DFT results

compound & space group & method & result \\
\hline
Cu$_{4}$RhMn$_{2}$ & Cmmm, no. 65 & r²SCAN & E$_{f}$ -0.1 eV atom⁻¹ \\
YMgScZrO6 & R3 & r²SCAN & cell volume per atom 12 Å³ per atom \\